First-principles data

Q: What does BEEF-vdW give for HfWSe2Te2 in P-6m2?
A: The theoretical Eg is 0.0 eV.

Q: What does r2SCAN+D3(BJ)-ATM give for NaBaSF in P4/nmm?
A: The theoretical Eg is 4.0 eV.

Q: What does hybrid DFT (HSE06) give for Cs₂GaCl₅ in I4mm, No. 107 (on the lattice of Cs2InCl5)?
A: The theoretical Eg is 5.0 eV.

Q: What does rSCAN give for AuSnBi in F4̄3m, No. 216?
A: The theoretical Eg is 0.0 eV.

Task: estimate the MS1 result for Al8NP7 in P-4m2.
Answer: theoretical Eg 1.4 eV

Q: What does hybrid DFT (HSE06) give for GaBNP in P3m1 (at 2 GPa)?
A: The theoretical Eg is 1.5 eV.

Task: estimate the TPSSh result for HfRuBr₆ in P3̄1m, No. 162.
Answer: theoretical Eg 2.6 eV

Q: What does r2SCAN+D3(BJ) give for Ca₂Rh₃In in R3̄m, No. 166?
A: The theoretical Eg is 0.0 eV.

Q: What does DFT (r2SCAN) give for TiPdPtIn in F4̄3m, No. 216?
A: The theoretical Eg is 0.0 eV.

Q: What does evGW0@PBEsol give for Cd2AsP3 in C2?
A: The theoretical Eg is 1.1 eV.

Task: estimate the hybrid DFT (HSE06) result for α-MoB (+0.75% shear strain between [110] and [001]).
Answer: theoretical Eg 0.0 eV
Experiment gives unstrained MoB (α, I41/amd) a band gap of 0 eV (metallic, no gap).

Task: estimate the hybrid DFT (HSE06) result for ZnGa₂S₂Te₂ in C2, No. 5.
Answer: theoretical Eg 1.8 eV